the La2TaN3O (100) surface (No. 71) (9.9 Å thick) was studied in HSE06, where its theoretical bandgap equals 1.69 eV.
Within PBEsol, Co7Ge3 (C2/m) is found to have a minimum interatomic distance of 2.305 Å.
An Au dopant on a Ge site in Cu2Sb-type manganese aluminum germanide (1 in every 8 substituted) was studied in PBEsol, where its substitution energy equals 0.09 eV.
the copper cadmium tin telluride Cu2CdSnTe4 (No. 121) was studied in M06-HF, where its theoretical E_LUMO − E_HOMO equals 5.478 eV.